DFT results

At the r²SCAN (on a learned potential's structures, which DFT didn't relax again where its forces were small, with any size correction from that potential's own relaxations) level, olivine-type NaTbGeO4 (remark: here with no correction for the supercell's size) shows a copper interstitial migration energy along the most favorable pathway of 0.939 eV. At the r²SCAN (on a learned potential's structures, which DFT didn't relax again where its forces were small, with any size correction from that potential's own relaxations) level, AgTaN2 (space group I-42d) shows a copper interstitial migration energy along the most favorable pathway of 0.921 eV. According to r²SCAN (on a learned potential's structures, which DFT didn't relax again where its forces were small, with any size correction from that potential's own relaxations), rubidium triborate (RbB3O5) (space group P212121) (remark: here with no correction for the supercell's size) has a copper interstitial migration energy along the most favorable pathway of 1.02 eV. According to r²SCAN (on a learned potential's structures, which DFT didn't relax again where its forces were small, with any size correction from that potential's own relaxations), La3YO6 (space group Ia-3) (ion: Cu, by: interstitial, directions: 1) has a copper interstitial migration energy along the most favorable pathway of 1.401 eV. According to r²SCAN (on a learned potential's structures, which DFT didn't relax again where its forces were small, with any size correction from that potential's own relaxations), CaFe3O5 (space group Cmcm) has a copper interstitial migration energy along the most favorable pathway of 1.559 eV. According to r²SCAN+U (on a learned potential's structures, which DFT didn't relax again where its forces were small, with any size correction from that potential's own relaxations), kirschsteinite (CaFeSiO4) (ion: Cu, by: interstitial, directions: 1) has a copper interstitial migration energy along the most favorable pathway of 1.136 eV. At the r²SCAN+U (on a learned potential's structures, which DFT didn't relax again where its forces were small, with any size correction from that potential's own relaxations) level, Ba2NiWO6 (space group Fm-3m) (ion: Cu, by: interstitial, directions: 1) (remark: here with no correction for the supercell's size) shows a copper interstitial migration energy along the most favorable pathway of 0.176 eV. According to r²SCAN (on a learned potential's structures, which DFT didn't relax again where its forces were small, with any size correction from that potential's own relaxations), BaLa2(Te3O8)(TeO3)2 (space group C2/c) (remark: here with no correction for the supercell's size) has a copper interstitial migration energy along the most favorable pathway of 0.838 eV. According to r²SCAN (on a learned potential's structures, which DFT didn't relax again where its forces were small, with any size correction from that potential's own relaxations), cubic lanthanum aluminate has a copper interstitial migration energy along the most favorable pathway of 1.016 eV. At the r²SCAN (on a learned potential's structures, which DFT didn't relax again where its forces were small, with any size correction from that potential's own relaxations) level, Ba2PbO3 (space group P21/c) (ion: Cu, by: interstitial, directions: 1) shows a copper interstitial migration energy along the most favorable pathway of 1.287 eV. According to r²SCAN (on a learned potential's structures, which DFT didn't relax again where its forces were small, with any size correction from that potential's own relaxations), BaGeO3 (space group P212121) has a copper interstitial migration energy along the most favorable pathway of 0.34 eV. At the r²SCAN (on a learned potential's structures, which DFT didn't relax again where its forces were small, with any size correction from that potential's own relaxations) level, Ba4RuO6 (space group R-3c) shows a copper interstitial migration energy along the most favorable pathway of 0.91 eV.